Calculated properties

Al$_{4}$Pt$_{2}$Ti (R$\bar{3}$m); r2SCAN; energy of formation: -0.95 eV/atom
ErIrSi3 (I4mm), +0.8% uniaxial strain along [001]; r2SCAN; density of states within about 0.2 eV of the Fermi level: 1.101 states/eV per atom; spin polarisation near the Fermi level: -79.48 %; largest spin moment on one atom: 2.564 μB; energy relative to the unstrained cell: 0.602 meV/atom; uniaxial stress, positive in tension: 1.446 GPa
Fe$_{3}$Ta$_{2}$Zr (P4/mmm); AM05; net moment: 0.30 μB/atom
AsGa$_{5}$N$_{2}$P$_{2}$ (C2), Imm2 ordering; r2SCAN; lattice constant a: 5.164 Å; lattice constant b: 24.96 Å; lattice constant c: 3.653 Å; density: 5.120 g/cm³; mean distance to the nearest neighbour: 2.188 Å
ZrFeCoSi (P4222); r2SCAN (remark: doubtful: it includes the strain energy of another functional's geometry); energy of formation: -0.15 eV/atom
F$_{6}$InNi (R$\bar{3}$), opposite spins on successive (0001) layers; r2SCAN (remark: doubtful: it includes the strain energy of another functional's geometry); energy relative to the ferromagnetic start: 48.22 meV per Ni atom
F$_{6}$K$_{2}$Mo (P$\bar{3}$m1); r2SCAN; reflectance at 589 nm: 4.913 %; refractive index at 589 nm: 1.569; extinction coefficient at 589 nm: 0.001
Pd$_{4}$V$_{5}$W$_{3}$ (Imm2); PBEsol; volume: 14.3 Å³/atom
Sn$_{3}$U (P4/mmm), (110) biaxial strain, ε = +4.5%; HSE06; density of states within about 0.4 eV of the Fermi level: 0.462 states/eV per atom
Ba$_{2}$CoNiSb$_{2}$ (P$\bar{6}$m2); r2SCAN (remark: doubtful); energy of formation: -0.57 eV/atom
ordered Cd$_{0.25}$Hg$_{0.75}$S (P$\bar{4}$3m), biaxially strained by +3% in the (110) plane, cell otherwise fixed; r2SCAN; mean distance to the nearest neighbour: 2.607 Å; shortest distance from Hg to its first shell of neighbours: 2.619 Å; longest distance from Hg to its first shell of neighbours: 2.626 Å
CaAgTeF (P4/nmm), -1% uniaxial strain along [001]; PBEsol; mean electron mass: 0.22 m_e